Calculated properties

At the r2SCAN level, a (100)-oriented film of K₂PdS₂ (approximately 9 Å thick, with Rb on the outermost K sites) shows a work function of 2.31 eV.

According to r2SCAN+SOC, the (001) Sc₃Se₂S surface (space group Immm) (11.4-Å-thick slab) has a work function of 3.09 eV.

According to HSEsol, the (100) Au₅Zn₂Ga₂ surface (space group C2/m) (13.8-Å-thick slab) has a work function of 4.53 eV.

According to HSE06, a (100)-oriented film of FePt₂Ni₈ (with a thickness of about 12 Å, orientation given in the ordered crystal's own axes) (remark: doubtful) has a work function of 4.47 eV.

According to PBEsol, a (100)-oriented film of YInGaN₃ (around 11 Å in thickness, indices relative to the ordered structure's axes, outermost N exchanged for As) has a work function of 5.27 eV.

According to HSE06, the (10-10) Mn₃Ga surface (space group P6₃/mmc) (13.2-Å-thick slab) (remark: not the ground state; doubtful) has a work function of 4.58 eV.

According to HISS, the (10-10) CoIn₈ surface (space group P-62m) (6.7-Å-thick slab) has a work function of 4.38 eV.

According to LDA, the (010) InSn₅ surface (space group Cmmm) (21.6-Å-thick slab) has a work function of 4.40 eV.

At the PBEsol level, the (001) CaMg₄Pd₂ surface (space group P4₂/mnm) (6.6-Å-thick slab) shows a work function of 3.70 eV.

At the r2SCAN level, the (001) BaIrIn₂ surface (space group Cmcm) (16.1-Å-thick slab) shows a work function of 3.58 eV.

According to HISS, the (101) YNi₂Zn₄ surface (space group I4/mmm) (11.7-Å-thick slab) has a work function of 4.57 eV.

At the r2SCAN+D3(BJ)+SOC level, the (100) Nb₂Ir₂In surface (space group P4/mbm) (7.7-Å-thick slab) shows a work function of 4.28 eV.

According to PBEsol, the (0001) Fe₉PtPd₂ surface (space group P-3m1) (12.7-Å-thick slab) has a work function of 4.89 eV.

According to HSE06, the (010) Pd₂Cu₃Ga₈ surface (space group Cmmm) (6.1-Å-thick slab) has a work function of 4.52 eV.

According to HSE06, the (10-11) Sc₆BiO₁₂ surface (space group R-3) (11.9-Å-thick slab) has a work function of 7.04 eV.

At the HSE06 level, the (111) tricopper silicide surface (space group Pm-3m) (8.3-Å-thick slab) shows a work function of 4.90 eV.

According to HISS+SOC, the (100) surface of HfNi2Cu (space group I4/mmm) (7.5 Å film) has a work function of 4.04 eV.

At the r2SCAN level, the (100) AgCu₂Al₄ surface (space group I4mm) (5.5-Å-thick slab) (remark: doubtful: the cells may differ in a second way, such as a distortion that only some of them made, so their differences needn't come from the stated change) shows a work function of 4.00 eV.

At the r2SCAN level, the (10-11) Sn₄Bi₂P surface (space group R-3m) (11.0-Å-thick slab) shows a work function of 4.14 eV.

At the PBEsol level, the (10-10) ErNiAl surface (space group P-62m) (6.0-Å-thick slab) shows a work function of 2.92 eV.

At the rev-vdW-DF2 level, a 2D sheet of Ni₂BiS (space group Pmma) (2-layer stack) shows a work function of 4.36 eV.

At the BEEF-vdW level, the (110) Mg₃Zn₂Sn surface (space group P4/mmm) (7.0-Å-thick slab) shows a work function of 4.12 eV.

At the HSE06 level, the (001) Ti₅MnIr₆ surface (space group P2/m) (13.2-Å-thick slab) (remark: not the ground state; doubtful) shows a work function of 4.56 eV.

At the PBEsol level, the (100) Nb₂RuSi₂ surface (space group P4/mbm) (12.1-Å-thick slab) shows a work function of 4.37 eV.